Calculated properties

Crystal & Space group & Case & Theory & Average volume per atom [A^3/atom] \\
\hline
TiVPtSe$_{6}$ & Cm & - & rev-vdW-DF2 & 21.2 \\
Mg$_{2}$Sc$_{6}$O & Fm$\bar{3}$m & biaxial ε$_{∥}$ = -3%, (110) plane & DFT-r2SCAN & 20.0 \\
Sr$_{2}$AgAuBi$_{2}$ & P$\bar{4}$m2 & - & DFT-PBEsol & 29.4 \\
CuAlF$_{4}$ & P$\bar{4}$3m & under an applied pressure of 4 GPa & PET-MAD-S 1.6 (machine-learned potential) & 12.8 \\